r2SCAN meta-GGA predicts that V$_{2}$MoAl (space group P4/mmm, tetragonal) has a mean interband ε″ (800–2500 nm) of 39.

r2SCAN meta-GGA predicts that NbNiRuGa (space group I$\bar{4}$m2, tetragonal) has a mean interband ε″ (800–2500 nm) of 37.

r2SCAN meta-GGA predicts that SrRh$_{2}$As$_{2}$ (space group I4/mmm, tetragonal) has a mean interband ε″ (800–2500 nm) of 21.

r2SCAN meta-GGA predicts that Rh$_{3}$Zn$_{2}$Ga (space group P$\bar{3}$m1, trigonal) has a mean interband ε″ (800–2500 nm) of 14.

r2SCAN meta-GGA predicts that Hf2NbGe2 (space group P4/mbm) has a mean interband ε″ (800–2500 nm) of 29.

r2SCAN meta-GGA predicts that YTiRu2 (space group P4/mmm) has a mean interband ε″ (800–2500 nm) of 18.

r2SCAN meta-GGA predicts that Zr$_{2}$AuGe$_{2}$ (space group P4/mbm, tetragonal) has a mean interband ε″ (800–2500 nm) of 25.

r2SCAN meta-GGA predicts that Rh3Ir7 (space group C2/m) has a mean interband ε″ (800–2500 nm) of 59.

r2SCAN meta-GGA predicts that Ti$_{2}$VB$_{4}$ (space group Immm, orthorhombic) has a mean interband ε″ (800–2500 nm) of 34.

r2SCAN meta-GGA gives Ag$_{8}$In$_{2}$Al (space group C2/m, monoclinic) a mean interband ε″ (800–2500 nm) of 35.

r2SCAN meta-GGA gives BaPd$_{2}$Au (space group R$\bar{3}$m, rhombohedral) a mean interband ε″ (800–2500 nm) of 22.

r2SCAN meta-GGA predicts that TiV2Ru (space group Immm) has a mean interband ε″ (800–2500 nm) of 32.

r2SCAN meta-GGA gives Er$_{2}$Ti$_{3}$Si$_{4}$ (space group P4$_{1}$2$_{1}$2, tetragonal) a mean interband ε″ (800–2500 nm) of 31.

r2SCAN meta-GGA predicts that CuAg$_{3}$Au$_{4}$ (space group I4/mmm, tetragonal) has a mean interband ε″ (800–2500 nm) of 9.2.

r2SCAN meta-GGA gives SrPa4O10 (space group I4/mmm) a mean interband ε″ (800–2500 nm) of 5.7.

r2SCAN meta-GGA gives YRh2Al10 (space group Cmcm) a mean interband ε″ (800–2500 nm) of 48.

r2SCAN meta-GGA predicts that SrCa$_{2}$In$_{2}$Ge (space group Cmcm, orthorhombic) has a mean interband ε″ (800–2500 nm) of 13.

r2SCAN meta-GGA gives Hf$_{4}$AlSn (space group I422, tetragonal) a mean interband ε″ (800–2500 nm) of 25.

r2SCAN meta-GGA predicts that V$_{2}$CoIr$_{2}$CuAl$_{2}$ (space group P$\bar{4}$m2, tetragonal) has a mean interband ε″ (800–2500 nm) of 33.

r2SCAN meta-GGA predicts that Ti$_{2}$NbNi$_{2}$ (space group P4/mbm, tetragonal) has a mean interband ε″ (800–2500 nm) of 55.

r2SCAN meta-GGA predicts that Nb$_{6}$NiRu$_{5}$ (space group C2/m, monoclinic) has a mean interband ε″ (800–2500 nm) of 53.

r2SCAN meta-GGA predicts that ordered Hf$_{0.5}$Zr$_{0.5}$In (space group P4/mmm, tetragonal) has a mean interband ε″ (800–2500 nm) of 18.

r2SCAN meta-GGA predicts that WRh$_{2}$Pt$_{4}$ (space group C2/m, monoclinic) has a mean interband ε″ (800–2500 nm) of 84.

r2SCAN meta-GGA predicts that SrRh$_{4}$Ge$_{6}$ (space group I$\bar{4}$2m, tetragonal) has a mean interband ε″ (800–2500 nm) of 15.